Computed values

MgLu2HfO6 in R3 by MACE-MPA-0 (machine-learned potential) -> bulk modulus 143 GPa
ordered Sn0.5Ge2.5N4 in F-43m, ε_biax = -1.6% in the (001) plane by r2SCAN+SOC -> energy relative to the unstrained cell 6.139 meV/atom, mean in-plane stress, positive in tension -6.001 GPa
B3 beryllium sulfide, ε_biax = +1% in the (110) plane by DFT-PBEsol -> calculated band gap 2.86 eV [experiment: unstrained BeS (F-43m): band gap 5.5 eV]
PdSe2 (palladium diselenide) in Pa-3 by DFT-PBEsol -> lattice constant a 6.154 Å, density 7.535 g/cm³, mean distance to the nearest neighbour 2.491 Å, shortest distance from Pd to its first shell of neighbours 2.572 Å, longest distance from Pd to its first shell of neighbours 2.572 Å [experiment: PdSe2 (distorted pyrite-type orthorhombic, Pbca): density 6.77 g/cm³]
Tl2MnSnSe4 in I-42m by DFT-PBEsol -> mean electron mass 0.38 electron masses
IrRhP2S2 in P21 by DFT-HSE06 -> volume 14.9 Å³ per atom
SrCu2Te2 in I4/mmm by DFT-HSE06 -> calculated smallest direct gap 1.249 eV
ordered Sn0.75Si0.25O2 in Immm by AM05 -> mean electron mass 0.23 electron masses
Ag4Pt2GaGe in P-6m2 by r2SCAN-L (remark: doubtful: it includes the strain energy of another functional's geometry) -> energy of formation -0.12 eV per atom
FeAl (iron monoaluminide) in Imma by DFT (LDA) -> net moment 0.99 μB per atom
LiIrTe2 in P63/mmc by DSH -> calculated band gap 0.84 eV
YZn2Ga2 in Fmmm by DFT-PBEsol -> calculated band gap 0.00 eV